Simulation summary

a-InGaZnO₄ obtained at a quenching rate of 3 K ps⁻¹, Ga atom (bonded to 4 O; 3.20 Å from the defect) at an O vacancy holding one H (charge +1; as H on metal; the missing O was bonded to 1 Ga and 3 Zn; nearest metals Ga at 1.8 Å, Zn at 1.9 Å, Zn at 2.9 Å, Zn at 3.1 Å and Ga at 3.3 Å)
functional: LAK on r2SCAN geometries
remark: such values missed their lab check; a learned potential made the glass; includes a lasting rearrangement of the glass
nuclear quadrupole coupling constant C_Q of ⁷¹Ga: 30.2 MHz